Calculated properties

We ran PBE on CdHgTeSe [Pm] (remark: doubtful: it includes the strain energy of another functional's geometry) and found that its enthalpy of mixing ΔH_mix from the P3m1 end members CdHgTe2 and CdHgSe2 is 7.852 meV per atom.